tetragonal HfTi3Ga4Sb4 (I4mm, tetragonal) was studied in r2SCAN+rVV10, where its DOS within ~0.4 eV of EF equals 0.731 states/eV per atom. Within SOGGA, monoclinic Ba2SrLaO4 (C2/m, monoclinic) is found to have a DOS within ~0.4 eV of EF of 0.220 states/eV per atom and a mixing energy relative to Ba3LaO4 and Sr3LaO4 in the C2/m structure of -9.364 meV per atom. Within r2SCAN+SOC, tetragonal Ir2AgAuSn8 (I4/mmm, tetragonal) is found to have a DOS within ~0.4 eV of EF of 0.393 states/eV per atom and a mixing energy relative to IrAuSn4 and IrAgSn4 in the P4/mmm structure of 1.348 meV per atom. Within TPSS, tetragonal Ti3NbPdPt (I4/mmm, tetragonal) is found to have a DOS within ~0.4 eV of EF of 1.189 states/eV per atom. rhombohedral Hf2TaV3N6 (R32, rhombohedral) was studied in HSE06, where its DOS within ~0.4 eV of EF equals 0.317 states/eV per atom. Within PBEsol, tetragonal Ta3PdZn2 (P4/mmm, tetragonal) is found to have a DOS within ~0.4 eV of EF of 0.841 states/eV per atom and a frequency of the highest optical mode at Γ in the computed cell of 216.0 1/cm. Within PBEsol, tetragonal AlRu (P4/mmm, tetragonal) is found to have a DOS within ~0.4 eV of EF of 0.751 states/eV per atom, a free-carrier plasma energy averaged over all directions of 7.910 eV, a bulk resistivity × MFP, directional mean of 5.497 10⁻¹⁶ Ω m², a free-carrier plasma energy in the ab plane of 7.852 eV, a bare c-axis plasma frequency ωp,c of 7.908 eV and a ρλ figure of merit for basal-plane transport of 5.582 10⁻¹⁶ Ω m². hexagonal HfPtZn (P-62m, hexagonal) was studied in PBEsol, where its DOS within ~0.4 eV of EF equals 0.578 states/eV per atom and its frequency of the highest optical mode at Γ in the computed cell equals 209.2 1/cm. cubic Ag3AsO4 (silver(I) arsenate) (P-43n, cubic) (+1% (001) biaxial strain) was studied in LDA, where its DOS within ~0.4 eV of EF equals 0.319 states/eV per atom. Within HISS, rhombohedral Hf3Al4B2 (R32, rhombohedral) is found to have a DOS within ~0.4 eV of EF of 0.099 states/eV per atom and a frequency of the highest optical mode at Γ in the computed cell of 639.7 1/cm. trigonal Mo3ZrSe8 (P-3m1, trigonal) was studied in LDA, where its DOS within ~0.4 eV of EF equals 0.584 states/eV per atom. monoclinic La3SbBiAs (C2/c, monoclinic) (under 0.5 GPa) was studied in optB88-vdW, where its DOS within ~0.4 eV of EF equals 0.190 states/eV per atom. Within HSE06, Ca2PdAu (Immm) is found to have a DOS within ~0.4 eV of EF of 0.361 states/eV per atom. Within HISS, monoclinic Y2Ga2Se (C2/m, monoclinic) is found to have a DOS within ~0.4 eV of EF of 0.183 states/eV per atom. monoclinic LaHgHfBi3 (P21/m, monoclinic) was studied in PBEsol, where its DOS within ~0.4 eV of EF equals 0.436 states/eV per atom, its isotropic shear modulus μ (Hill approximation) equals 24.19 GPa, its VRH Young's modulus equals 63.95 GPa, its VRH Poisson's ratio equals 0.322, its speed of sound (longitudinal, polycrystalline) equals 2.848 km/s and its transverse sound velocity vt of the polycrystalline aggregate equals 1.460 km/s. hexagonal Fe6BSiGe (P-6, hexagonal) was studied in r2SCAN, where its DOS within ~0.4 eV of EF equals 0.419 states/eV per atom, its spin polarization near the Fermi level equals -60.42 %, its frequency of the highest optical mode at Γ in the computed cell equals 592.5 1/cm, its highest spin moment of any atom equals 2.512 μB and its mixing energy relative to Fe6BGe2 and Fe6BSi2 in the P-62m structure equals -2.155 meV per atom. Within PBEsol, tetragonal VW3 (I4/mmm, tetragonal) is found to have a DOS within ~0.4 eV of EF of 0.450 states/eV per atom. Within r2SCAN, orthorhombic HfCoNiGa (Imm2, orthorhombic) (remark: doubtful: the cells may be in different spin or electronic states, so their differences needn't come from the stated change) is found to have a DOS within ~0.4 eV of EF of 0.789 states/eV per atom. Within r2SCAN+rVV10, trigonal Ti4S5Te3 (P3m1, trigonal) is found to have a DOS within ~0.4 eV of EF of 0.464 states/eV per atom. Y8Ru2CoNi (P422) was studied in PBEsol, where its DOS within ~0.4 eV of EF equals 1.077 states/eV per atom, its isotropic shear modulus μ (Hill approximation) equals 10.75 GPa, its VRH Young's modulus equals 30.76 GPa, its frequency of the highest optical mode at Γ in the computed cell equals 187.6 1/cm, its mixing energy relative to Y4RuCo and Y4RuNi in the I422 structure equals -0.850 meV per atom and its VRH Poisson's ratio equals 0.431. Nb3MoS8 (R3m) (+3% biaxial strain in the (0001) plane) was studied in LDA (VWN), where its DOS within ~0.4 eV of EF equals 0.718 states/eV per atom. Within HISS, monoclinic Sc3Te2S2 (C2/m, monoclinic) is found to have a DOS within ~0.4 eV of EF of 0.243 states/eV per atom. Within LDA, tetragonal TaAl2 (P4/mmm, tetragonal) is found to have a DOS within ~0.4 eV of EF of 0.659 states/eV per atom. monoclinic V2Pd (C2/m, monoclinic) was studied in SG4, where its DOS within ~0.4 eV of EF equals 1.034 states/eV per atom. Within HSE06, Pt (platinum) is found to have a DOS within ~0.4 eV of EF of 1.234 states/eV per atom. Within HSE06, HfMoZrCN2 (Cmcm) is found to have a DOS within ~0.4 eV of EF of 0.451 states/eV per atom. hexagonal SrCuAs (P-6m2, hexagonal) was studied in r2SCAN+D3(BJ), where its DOS within ~0.4 eV of EF equals 0.196 states/eV per atom. PdTeSe (P21/c) (-0.8% uniaxial strain along [010]) was studied in r2SCAN+rVV10, where its DOS within ~0.4 eV of EF equals 0.480 states/eV per atom, its E_strained − E_unstrained equals 0.221 meV per atom and its uniaxial stress σ (positive in tension) equals -0.313 GPa. trigonal BaRu2O6 (P-31m, trigonal) was studied in LAK, where its DOS within ~0.4 eV of EF equals 0.595 states/eV per atom. orthorhombic Nb6CuAg3 (Amm2, orthorhombic) was studied in r2SCAN+D3(BJ)-ATM, where its DOS within ~0.4 eV of EF equals 0.592 states/eV per atom and its mixing energy relative to Nb3Cu2 and Nb3Ag2 in the I4/mmm structure equals 17.52 meV per atom. Within WC, La2Pt2Cd (C2/m) is found to have a DOS within ~0.4 eV of EF of 0.699 states/eV per atom. Within WC, orthorhombic PdCdAu2 (F222, orthorhombic) is found to have a DOS within ~0.4 eV of EF of 0.275 states/eV per atom.